{"formula": "MoCrB4", "sg": "P3m1", "xc": "r2SCAN", "ΔHf [eV atom⁻¹]": -0.39}
{"formula": "Be2AlO2N", "sg": "Cmc21", "xc": "HSE06", "calculated direct band gap [eV]": 6.97}
{"formula": "MgFeCu2", "sg": "Cm", "xc": "r2SCAN", "atomic volume [Å³/atom]": 13.7}
{"formula": "Y2Rh3Pt3B4", "sg": "P6/mmm", "xc": "r2SCAN", "net spin moment [Bohr magnetons per atom]": 0.00}